DFT results

Within ωB97M-V/SMD//B3LYP-D4 with no outer waters, the aqueous C6H10N3O2⁺ ion (singlet, protonated at amine N and ring N ×2; ligand, in any protonation state: L-histidinate) is found to have a HOMO energy of -9.756 eV, a LUMO energy (may be a diffuse state) of 0.871 eV, a continuum solvation energy of -395.0 kJ/mol and a dipole moment (about the center of mass) of 17.59 D.
Within r2SCAN+rVV10, the tetragonal polymorph of HfO2 (P42/nmc) (epitaxial constraint: polar phase (101), biaxial strain -2%, orientation chosen by lowest energy for this phase) is found to have a mean Born effective charge of Hf of 5.27 e and a mean Born effective charge of O of -2.64 e.